Calculated properties

[optPBE-vdW] monoclinic Pb2Br2ICl in #6 (remark: doubtful: the cell and its end members may not have kept one structure): mixing enthalpy with respect to P21/m PbBrI and P21/m PbBrCl = 14.34 meV/atom